Calculations on HfSnS2Se2 [P2/m] with PBE+D3(BJ) yield a bulk elastic modulus of 35 GPa.

Calculations on a substitutional Al impurity at the Sn site (Al_Sn) in δ-AuSn [P6_3/mmc] (doped with 25% aluminum) with AM05 yield a density of states within about 0.4 eV of the Fermi energy of 0.319 states/eV per atom.

Calculations on a neutral I vacancy (V_I) in tetragonal scheelite KO4I (24-atom supercell, elemental reference states) with PET-OMat-S+D3(BJ) (machine-learned potential) yield a defect formation enthalpy ΔHf of 2.57 eV.

With PET-MAD-S 1.6 (machine-learned potential), we obtain for the HfWO4 (100) surface [Pmn2_1] (7.6 Å thick layer) a surface energy of 1.58 J/m2.

Calculations on FeCoPd [P3m1] with DFT-PBEsol yield a density of states within about 0.4 eV of the Fermi energy of 1.171 states/eV per atom, a spin polarization around the Fermi energy of -58.33 % and a largest single-site spin moment (m_max) of 2.703 Bohr magnetons.

With DFT-PBE, we obtain for a neutral Zr vacancy (V_Zr) (site 2 of 4) in Zr6CN5 [P2/m] (24-atom supercell, elemental reference states) (remark: doubtful: it includes the strain energy of another functional's geometry) a defect formation enthalpy ΔHf of 3.58 eV.

Calculations on a neutral Pd-on-Cd antisite in Li2CdPd [Fm-3m] (32-atom cell) with DFT-r2SCAN yield a density of states within about 0.4 eV of the Fermi energy of 0.293 states/eV per atom.

With DFT-PBE, we obtain for ordered LiTa0.5Nb0.5O3 [Amm2] (remark: doubtful) a me* of 2.79 m_0.